Simulation summary

Within PET-OMat-S (machine-learned potential), tetragonal YNiP2 (I-4m2) is found to have a compression modulus of 120 GPa.
Within PET-MAD-S 1.6 (machine-learned potential), Sr2Cu2HfSe5 (C2/m) is found to have a compression modulus of 51 GPa.
Within MACE-MPA-0 (machine-learned potential), rhombohedral Pb2HfTiO6 (R3) (remark: doubtful: it relaxed to a cell whose proportions differ from the given one's by over 8%) is found to have a compression modulus of 25 GPa.
hexagonal SrZnSb (P6_3/mmc) was studied in PET-OMAD-S (machine-learned potential), where its compression modulus equals 42 GPa.
monoclinic PoTeSe4 (P2/m) was studied in LDA, where its compression modulus equals 39 GPa.
Within MACE-MPA-0 (machine-learned potential), tetragonal Ti3HfCN3 (I4mm) is found to have a compression modulus of 278 GPa.
Within PET-OMat-S (machine-learned potential), triclinic CsSnTe3 (P-1) is found to have a compression modulus of 8 GPa.
Within PBEsol, orthorhombic TiMoSi (Ima2) is found to have a compression modulus of 201 GPa.
Within PBEsol, hexagonal K3Bi (P6_3/mmc) is found to have a compression modulus of 12 GPa.
Within HSE06, hexagonal VMo3Ru4 (P-6m2) (remark: doubtful) is found to have a compression modulus of 297 GPa.
As measured, MgH2 (P42/mnm) has a bulk modulus of 45 GPa (TiO2 type). α-MgH2 (P42/mnm) was studied in r2SCAN, where its compression modulus equals 54 GPa.
Within MACE-MPA-0 (machine-learned potential), tetragonal Sr2IrAgC (P4/mmm) is found to have a compression modulus of 59 GPa.
orthorhombic La2Co4Si3Ge (Amm2) was studied in SevenNet-l3i5 (machine-learned potential), where its compression modulus equals 118 GPa.
Within PBEsol, orthorhombic Ca2Ag2Al (Immm) is found to have a compression modulus of 54 GPa.
hexagonal SrAu3Ga2 (P6/mmm) was studied in PET-OMAD-S (machine-learned potential), where its compression modulus equals 84 GPa.
Within MACE-MPA-0 (machine-learned potential), orthorhombic NbAu5 (Cmmm) (remark: doubtful: it relaxed to a cell whose proportions differ from the given one's by over 8%) is found to have a compression modulus of 144 GPa.
monoclinic KRbLaYS4 (P2/m) was studied in PBEsol, where its compression modulus equals 43 GPa.
Within PBEsol, tetragonal Ba2Ta2Se2OF2 (I4/mmm) is found to have a compression modulus of 85 GPa.
Within PBEsol, monoclinic InGa3As2SbP (Pm) is found to have a compression modulus of 62 GPa.
Within r2SCAN, FeCu3 (P4/mmm) is found to have a compression modulus of 155 GPa.
orthorhombic NbTiAl (Imma) was studied in PET-OMat-S (machine-learned potential), where its compression modulus equals 131 GPa.
Within PET-MAD-S 1.6 (machine-learned potential), Cd3ZnSe3Te (P3m1) is found to have a compression modulus of 47 GPa.
Within PET-OMat-S (machine-learned potential), trigonal AgZn2 (P-3m1) is found to have a compression modulus of 76 GPa.
tetragonal Li2Ag2TiS4 (I-42m) was studied in PET-OMAD-S+D3(BJ) (machine-learned potential), where its compression modulus equals 37 GPa.